First-principles data

- Ca$_3$Lu$_4$O$_9$ (R3, no. 146): r2SCAN electron occupation of the 5d subshell per lutetium atom 1.3, band center ε_5d − E$_{VBM}$ of occupied Lu states -2.46 eV, electron occupation of the 4f subshell per lutetium atom 14, band center ε_4f − E$_{VBM}$ of occupied Lu states -1.57 eV, electron occupation of the 2p subshell per oxygen atom 5.1, band center ε_2p − E$_{VBM}$ of occupied O states -1.87 eV
- ScTa$_2$Ru$_5$B$_2$ (Cmmm, no. 65): r2SCAN N_3d(E$_F$) of Sc in states/(eV·Sc atom) 0.28, N_5d(E$_F$) of Ta in states/(eV·Ta atom) 0.30, N_4d(E$_F$) of Ru in states/(eV·Ru atom) 0.35, N_2p(E$_F$) of B in states/(eV·B atom) 0.13
- TlMnVS$_3$ (Cmcm, no. 63): r2SCAN cell volume per atom 21.1 Å3/atom
- Ti$_3$Ir$_4$Zn (Pmma, no. 51): r2SCAN mean Ti Bader volume 8.7 Å^3, mean Ir Bader volume 20.0 Å^3, mean Zn Bader volume 10.5 Å^3
- ZrNiPt (Cmcm, no. 63): r2SCAN interband part of Im ε(ω) at a photon energy of 0.5 eV 69, interband part of Im ε(ω) at a photon energy of 0.75 eV 57, interband part of Im ε(ω) at a photon energy of 1 eV 44, interband part of Im ε(ω) at a photon energy of 1.25 eV 37, interband part of Im ε(ω) at a photon energy of 1.5 eV 35, interband part of Im ε(ω) at a photon energy of 2 eV 27
- Zr$_4$ZnC$_2$Sb (P$\bar{6}$m2, no. 187): r2SCAN mean Zr Bader volume 14.2 Å^3, mean Zn Bader volume 25.0 Å^3, mean C Bader volume 15.0 Å^3, mean Sb Bader volume 28.1 Å^3
- Th3P4-type Gd$_3$S$_4$: r2SCAN V$_{zz}$(Gd) 10.5 ×10²¹ V/m², quadrupole asymmetry parameter for gadolinium 0.09, magnitude of the Gd quadrupole coupling constant 322 MHz, Gd NQR frequency ν$_{NQR}$ (highest line) 161 MHz, V$_{zz}$(S) 1.59 ×10²¹ V/m², quadrupole asymmetry parameter for sulfur 0.02
- Rb$_4$CdV$_5$O$_{15}$Cl (P4, no. 75): r2SCAN NN V–O separation 1.58 Å, NN Cd–O separation 2.23 Å, NN Cd–Cl separation 2.59 Å, NN Rb–O separation 2.89 Å
- Fe$_3$ZnSb$_{12}$ (R$\bar{3}$, no. 148), 121Sb Mössbauer effect: r2SCAN site-averaged isomer shift δ$_{IS}$ (rel. to InSb) -1.10 mm/s
- SrCa$_2$Te$_3$ (P$\bar{3}$m1, no. 164): HSE06 calculated electronic band gap 2.31 eV
- BaPd$_2$H$_4$ (I4$_1$/a, no. 88): r2SCAN ⟨q$_{Bader}$⟩(Ba) 1.38 e, ⟨q$_{Bader}$⟩(Pd) -0.08 e, ⟨q$_{Bader}$⟩(H) -0.31 e
- LaRh$_2$P (Cmcm, no. 63): r2SCAN bulk modulus B 143 GPa